Calculated properties

Cu3O4 in Fm-3m, non-spin-polarized | r2SCAN meta-GGA | formation energy -0.49 eV/atom
RbLu2ScO5 in R3m | r2SCAN+rVV10 | formation energy -3.44 eV/atom
AgBaYSe3 in Cmcm | GGA-PBE | formation energy -1.57 eV/atom
cubic TbH2 | GGA-PBE | formation energy -0.69 eV/atom; vs measured: formation enthalpy = -50.9 kcal/mol, or -0.736 eV/atom (from dissociation pressures)
Sc4Rh7Si6 in Im-3m | r2SCAN meta-GGA | formation energy -1.11 eV/atom
GdPd6Pt2Bi in Amm2 | r2SCAN meta-GGA | formation energy -0.47 eV/atom
Ti5ReSi4 in P4/m | r2SCAN meta-GGA | formation energy -0.79 eV/atom
AgRhS2 in R-3m | r2SCAN+rVV10 | formation energy -0.45 eV/atom
AgBeBO3 in P21 | r2SCAN+rVV10 | formation energy -2.02 eV/atom
half-Heusler ZrIrAs in F-43m | r2SCAN meta-GGA | formation energy -1.06 eV/atom
Heusler Co2TaAl | GGA-PBE | formation energy -0.47 eV/atom
BaSi(PO4)2 in C2/m | HSE06 hybrid DFT | formation energy -2.73 eV/atom